Calculated properties

| Compound | Space group | Case | Functional | Remark | Substitution energy E_sub [eV] |
|---|---|---|---|---|---|
| aluminum vanadium oxide (AlVO₄) | F4̄3m, cubic | point defect Pb_Al, on 1 of 8 sublattice sites | r2SCAN | doubtful | 6.45 |
| Pt-Ag compound PtAg₃ | Pm3̄m, cubic | point defect Ni_Ag, on 1 of 24 sublattice sites | PBEsol | - | 0.65 |
| Zr-Ti-Sn compound Zr₂TiSn | P4/mmm, tetragonal | point defect Hf_Zr, on 1 of 16 sublattice sites | HSE06 | doubtful: it includes the strain energy of another functional's geometry | 0.17 |
| sodium iridium lead oxide (NaIrPb₂O₆) | R3, rhombohedral | vanadium substituting for Pb (site 1 of 2), on 1 of 6 sublattice sites | PET-MAD-S 1.6 (machine-learned potential) | - | -3.89 |
| Y-Pd-Ag compound Y₃PdAg₂ | P4/mmm, tetragonal | point defect Ni_Pd, on 1 of 4 sublattice sites | HSE06 | doubtful: it includes the strain energy of another functional's geometry | 1.40 |
| calcium copper oxide (CaCu₂O₃) | Pmmn, orthorhombic | point defect Ta_Ca, on 1 of 8 sublattice sites | vdW-DF2 | doubtful: it includes the strain energy of another functional's geometry | -1.33 |
| Sr2SnO4 | P42/ncm | Br substituting for O (site 3 of 3), 1 in 16 | PBEsol+D3(BJ) | doubtful: it includes the strain energy of another functional's geometry | 3.36 |
| AlGa₂N₂P | P3m1, trigonal | point defect In_Ga (next to 4 N), on 1 of 8 sublattice sites | PBEsol | - | 0.86 |